[HSE06] MgNi5, (010) film, t ≈ 11 Å, outermost Ni atoms replaced with Au (remark: doubtful): E_vac − E_F = 5.01 eV
[HSEsol] AgAuCu4Sn2 [Amm2]: DOS near E_F (about ±0.4 eV) = 0.215 states/eV per atom
[rev-vdW-DF2] S3SeTaW [Pm], sheet, 2 monolayers: DOS near E_F (about ±0.2 eV) = 0.389 states/eV per atom
[r²SCAN+rVV10] (0001) Co3V surface [R-3m], 13.9 Å thick film (remark: doubtful): net magnetization = 0.53 μ_B/atom